the aqueous cleavage of the Si-O bond of Si(OH)F2-OSiH3 (a cluster model of SiO2) by H3PO4, no further explicit waters, etchant at 1 mol/L, associative path | ωB97M-V/C-PCM//B3LYP-D4 (remark: this method missed its lab check) | Gibbs energy barrier at 25 °C (largest rise from the reactants or any minimum reached first): 53.1 kJ/mol | log10 of the Eyring rate per bond in s⁻¹ (25 °C, 1 mol/L of etchant): 3.5
a-InGaZnO (In:Ga:Zn = 2:3:1), O atom (bonded to 1 In, 2 Ga and 1 Zn; 2.75 Å from the defect) at an O vacancy with one H 2.9 Å away (charge -1; as H on metal; the missing O was bonded to 1 In and 2 Ga; the metals nearest to the vacant site are Ga at 1.4 Å, Ga at 1.6 Å, In at 2.2 Å, Ga at 2.8 Å and Ga at 3.5 Å) | LAK on r2SCAN geometries (remark: such values missed their lab check; a learned potential made the glass; metals trap two of the electrons, and in HSE06 such forms are almost never as stable as charge +1) | quadrupole coupling C_Q of ¹⁷O: -3.08 MHz
cubic rhodium aluminide (Pm-3m), point defect Ru_Rh, chemical-potential range limited by precipitation of the pure elements or by vacancies forming spontaneously, without other compounds as competing phases | PBEsol on r2SCAN geometries (remark: not checked against measurements) | solution energy (Rh-rich, Ru from bulk Ru): 0.38 eV | solution energy (Al-rich, Ru from bulk Ru): -1.56 eV
HfCp2Cl2 adsorbed on hydroxylated monoclinic ZrO2(-111), with 4.5 bridging OH per nm², undissociated, 0.75 molecules/nm² | ωB97M-V//r2SCAN+rVV10 (remark: not checked against measurements; partly dissociated, with a bond stretched by over 18%; at best metastable, as a reacted form is lower in r2SCAN+rVV10; a bond of the surface opens) | adsorption energy (negative if bound): -1.92 eV
α-aluminum(III) oxide, Cuᵢ–Ca_Al pair, most favourable atomic arrangement for each defect charge | HSE06 (remark: not checked against measurements) | relaxation volume (charge +2, Fermi level at the valence band top): 25.1 Å³ | relaxation volume (charge +2, Fermi level at the conduction band bottom): 41.6 Å³
adsorbate-free β-Ga₂O₃(010), Si atom (in SiH2; bonded to 2 H, and to 2 O of the surface) of reacted SiH2Cl2 (split into SiH2 (on O) and 2 × Cl (on Ga)), at a coverage of 0.73/nm² | r2SCAN on r2SCAN+rVV10 geometries (remark: the surface is metastable, as it has a lower form; other products may be lower) | Bader charge of Si (ground state): 2.89 e | Bader charge of Si (with the core hole, counting its charge): 2.47 e | adsorbate's gain of Bader electrons with the core hole (which overstates the charge transfer): 0.46
rhombohedral IGZO (R3m), point defect B_In, ordered supercell, q = +3, 1 unpaired electron, off-site B, no phonon–carrier scattering, 1×10²⁰ cm⁻³ | PBEsol (partly with r2SCAN force constants) + T-matrix and Boltzmann transport (remark: the same calculation in r2SCAN missed its lab check on dopants that give free carriers; leaves out scattering by the defect's spin or reorientation; the real, disordered material conducts heat much less well) | mean phonon-defect scattering rate from the mass change alone (0.5 THz): 0.014 ns⁻¹ | mean phonon-defect scattering rate from the mass change alone (1 THz): 0.20 ns⁻¹ | mean phonon-defect scattering rate from the mass change alone (1.5 THz): 0.96 ns⁻¹ | mean phonon-defect scattering rate from the mass change alone (2 THz): 1.8 ns⁻¹ | mean phonon-defect scattering rate from the mass change alone (3 THz): 12 ns⁻¹ | mean phonon-defect scattering rate from the mass change alone (4 THz): 29 ns⁻¹
nitrogen substituting for oxygen in amorphous gallium zinc oxide with Ga:Zn = 5:1, mean of the values at the individual sites | HSE06 (relaxed in HSE06) (remark: a learned potential made the glass; not checked against measurements, and a related check on crystals missed) | reaction energy of filling the O vacancy (negative if favourable) (from ½N2, charge 0 when empty and -1 when filled, Fermi level at the conduction band minimum): -0.64 eV
amorphous Ga-Zn oxide (Ga:Zn = 1:5), O atom (bonded to 4 Zn; 3.11 Å from the defect) at an O vacancy holding one H (charge +1; as H on metal; the missing O was bonded to 1 Ga and 2 Zn; nearest metals Zn at 1.7 Å, Zn at 1.9 Å, Ga at 2.4 Å, Zn at 2.8 Å and Zn at 2.8 Å) | r2SCAN (remark: such values missed their lab check; a learned potential made the glass; the sign means little, as η is near 1) | quadrupole coupling C_Q of ¹⁷O: 2.21 MHz | field-gradient asymmetry η: 0.98
reaction Rh(EtCp)(cod)* → Rh(cyclo[C(CHCH3)CHCHCHCH])(cod)* + H* on Rh(111) precovered with 10.2 H per nm², 1.57 nm² cell, cod: 1,5-cyclooctadiene | rev-vdW-DF2 (remark: this method missed its lab check on clean surfaces' barriers) | activation barrier from the adsorbed reactant: 0.39 eV | energy of the transition state less that on the clean surface, both relative to the gas: 0.23 eV
polar orthorhombic (Pca21) HfO₂ with Er on 6.25% of the cation sites and compensating vacancies on 1.56% of the O sites, epitaxially strained to the (001) plane of the polar phase at 0% biaxial strain, in its own lowest-energy orientation, single Hf₃₀Er₂O₆₃ SQS | r2SCAN+rVV10 | volume per cation site: 33.45 Å³ | mean in-plane stress (positive if tensile): 0.0 GPa
cubic columbium carbide (Fm-3m), vacancy-mediated germanium diffusion, substitutional on the C site, paired with V_C | PBEsol on r2SCAN geometries (remark: not checked against measurements; the ideal crystal is unstable in this method) | solute-vacancy binding energy (positive if they attract): -0.02 eV
a-InGaZnO (In:Ga:Zn = 1:2:1), Ga atom (bonded to 4 O; 3.59 Å from the defect) at an O vacancy holding one H (charge +1; as H on metal; the missing O was bonded to 1 In, 1 Ga and 1 Zn; nearest metals Zn at 2.0 Å, Ga at 2.0 Å, In at 2.9 Å, Ga at 3.1 Å and Ga at 3.2 Å) | HSE06 on r2SCAN geometries (remark: such values missed their lab check; a learned potential made the glass) | quadrupole coupling C_Q of ⁷¹Ga: 9.4 MHz
reaction CoCp(CO)2(g) + 12 N2O(g) → Co(s) + 7 CO2(g) + 5/2 H2(g) + 12 N2(g) | RPBE//rev-vdW-DF2 (remark: this method missed its lab check, putting depositions too far uphill) | electronic reaction energy: -29.39 eV | reaction free energy with each gas at 1 bar (200 °C): -35.89 eV | reaction free energy with each gas at 1 bar (300 °C): -37.05 eV | reaction free energy with each gas at 1 bar (400 °C): -38.24 eV
a single Al adatom on bare CoSi2(111), ending in a Si-Co-Si trilayer | r2SCAN+rVV10 | distance to the nearest Si atom (at its lowest site): 2.47 Å | height above the clean surface's outermost atom (at its lowest site): 0.88 Å | Bader charge (at its lowest site): 1.75 e | magnitude of its Hirshfeld spin moment (at its lowest site): 0.00 μB
wurtzite AlN with Zn on 16.7% of the cation sites and Zr on 16.7% of the cation sites, (0001) film at +3% biaxial strain, one quasi-random Al32Zn8Zr8N48 cell, lowest unconstrained path found for polarization reversal in 48 formula units | HSE06 on r2SCAN+rVV10 geometries | calculated band gap (at the transition state): 2.78 eV
elementary step CH₃CH₂OH* ⟶ CH₂CH₂OH* + H* on a Ru(0001) surface precovered with hexafluoroacetylacetonate at 1.3 nm⁻², 1.59 nm² cell, hfac: hexafluoroacetylacetonate | optB88-vdW//rev-vdW-DF2 (remark: not checked against measurements) | reaction energy (each species adsorbed separately): 0.02 eV
B-O bond-breaking step in the etching of borosilicate glass by aqueous H₃PO₄ + H₃O⁺ (cluster model BF₂-OSi(OH)₃), 3 more waters included explicitly, 1 mol dm⁻³ etchant with its components already associated, proceeds associatively | PBE0-D3(BJ)/SMD//B3LYP-D4 (remark: this method missed its lab check) | Gibbs energy of the product complex relative to the separated reactants (25 °C): -10.2 kJ/mol
Be in place of Ga at the 180° domain wall on (21-30) in wurtzite GaN, an IDB* with a kink every 2½ cells, whose step moves those kinks, charge -1, one defect per 87 Å² of wall | LDA on r2SCAN+rVV10 geometries (remark: not checked against measurements; uncorrected for its images' field, which can attract the wall) | binding energy to the wall (positive if they attract): 0.135 eV | size of its energy difference between the two domains: 0.000 eV
cubic red copper oxide (Pn-3m), Va_O–Mg_Cu pair, charge -1, atom: Mg with 4 O at 1.90 to 2.06 Å, part of the defect | PBEsol ΔSCF on r2SCAN geometries (remark: such values missed their lab check, which had only other elements; the frozen core may make Mg's shifts 10 to 20% too large) | core-level Mg 2p binding-energy shift (relative to Mg on Cu's site at charge +1): -1.81 eV
bare buckled-dimer Si(100), p(2×2) cell, following sulfur adsorption to 10.2 × 10¹⁴ cm⁻², reaction S(g) → S(surface), simulation cell with a 1.18 nm² cross-section parallel to the surface | rev-vdW-DF2//r2SCAN+rVV10 (remark: r2SCAN+rVV10 missed its lab check on metals; a rebuilt layer, which a real surface needn't reach) | mean reaction energy (from zero up to this coverage): -4.63 eV
amorphous Ga-Zn oxide (Ga:Zn = 2:1), Ga atom (neighbours O at 1.81, 1.87 and 1.91 Å; nearest metal Zn at 3.00 Å; 1.74 Å from the defect) with the most spin in its sphere at an O vacancy (charge +1; the missing O was bonded to 2 Ga and 1 Zn; nearest metals Ga at 1.7 Å, Ga at 1.8 Å, Zn at 2.1 Å, Zn at 3.1 Å and Ga at 3.3 Å) | LAK on r2SCAN geometries (remark: not checked against measurements; a learned potential made the glass; the isotropic part lacks core polarization; this form is never the stable one in HSE06) | isotropic ⁶⁹Ga hyperfine coupling: 1685 MHz | principal ⁶⁹Ga hyperfine value (smallest in size): 1623 MHz | principal ⁶⁹Ga hyperfine value (middle in size): 1624 MHz | principal ⁶⁹Ga hyperfine value (largest in size): 1809 MHz
outward diffusion of O at the Ni/Si-terminated NiSi(010) surface, axes b < a < c, the most weakly bound atom of an adsorbed layer of 10.4 O atoms/nm² (6 per cell), with the others left on the surface, from its most stable site 2.15 to 4.3 Å deep to that up to 2.15 Å deep | rev-vdW-DF2 (remark: not checked against measurements) | overall barrier (without zero-point energy): 0.30 eV | zero-point correction to the barrier: -0.02 eV | rate prefactor (300 °C): 7e+12 s⁻¹
Al–O bond cleavage in AlCl₂(H₂O)-OAl(OH)₂(H₂O) (a cluster model of Al₂O₃) by OH⁻ in aqueous solution, hydrolytic pathway, 1 M etchant, 3 added explicit waters | r2SCAN-D4/SMD//B3LYP-D4 (remark: this method missed its lab check; the metal has fewer neighbors than in many solids, so may react far more easily than its film; the metal may hold too few waters; ωB97M-V's barriers on metals are below measured ones; forms with a further bridge, which can be much lower, were left out) | Gibbs energy barrier at 25 °C (largest rise from the reactants or any minimum reached first): 23.1 kJ/mol | log10 of the Eyring rate per bond in s⁻¹ (25 °C, 1 mol/L of etchant): 8.8
elementary step CH₂C(CH₂)NH₂* → CH₂C(CH₂)NH* + H* on the Al/Cu-terminated η2-CuAl(001) surface, with cell axes ordered b < c < a | r2SCAN+rVV10//rev-vdW-DF2 (remark: not checked against measurements) | reaction energy (each species adsorbed separately): -0.33 eV
wurtzite aluminium nitride (P6₃mc), point defect Pt_Al, spin-polarized, total moment 1 μB at charge state +2 and 2 μB at charge state +1 | HISS (remark: such values missed their lab check) | emission width at 0 K (electron capture at charge +2): 0.53 eV
a regular Si-Si bond near the interface of SiO2 on Si0.75Ge0.25(001) strained to Si, 1.5 Å into the Si0.75Ge0.25 from interface 1, total charge +1, reaction: Si-H-Si → Si-Si + H on a nearby anion | r2SCAN + transition-state theory with a kT/h prefactor (remark: one path at one site in one model; not checked against measurements) | log10 of the zero-point-corrected forward rate per second (at 125 °C): -9.6 | log10 of the zero-point-corrected forward rate per second (at 400 °C): -0.2 | log10 of the zero-point-corrected reverse rate per second (at 125 °C): -4.2 | log10 of the zero-point-corrected reverse rate per second (at 400 °C): 3.0
TaCl₅ on Al-terminated Al₃Ta(110) with 7.2 Cl atoms per nm² preadsorbed, 1.4 nm² of surface per periodic cell | RPBE//rev-vdW-DF2 (remark: the same calculation in rev-vdW-DF2 missed its lab check on clean surfaces; the surface itself rearranges; the layer rearranges into a lower form than its reference; may include a further rebuilding of the surface; it binds differently on the clean surface) | change in adsorption energy from the clean surface (positive if weaker): 1.23 eV
isolated Si adatom on Al(100) | RPBE (remark: not checked against measurements) | adsorption energy from the free atom (negative if bound): -4.184 eV
tetragonal barium metatitanate (P4mm), point defect Mn_Ba | DD-RSH-CAM (remark: the perfect host is probably unstable at 0 K; not converged with the cell's size; less sure for a partly filled d or f shell; a charge may not be stable; the carriers may be the host's own; this method missed its lab check) | transition level above valence band (+2/+1): 0.24 eV | transition level below conduction band (+2/+1): 4.07 eV
one Zr atom on suspended single-layer h-BN with a 21.8° tilt GB made of 5-7 rings, N-N bonded | rev-vdW-DF2 on r2SCAN+rVV10 geometries (remark: not checked against measurements; a trap on the path costs more to leave; from below, a trap on the path costs more to leave; the highest hop lies on one face, not in the crossing; assumes that the spin changes freely) | barrier to pass through the sheet from where it lands (from above): 0.40 eV | barrier to pass through the sheet from where it lands (from below): 0.45 eV
third transition state in the aqueous cleavage of the Si-O bond of Si(OH)3-OH by HF, 4 further explicit waters, etchant at 1 mol/L, associative path; at this point: Si-O breaks | B3LYP-D4/C-PCM | Si-O distance (bond to the leaving group): 2.342 Å | magnitude of the imaginary frequency: 89 cm-1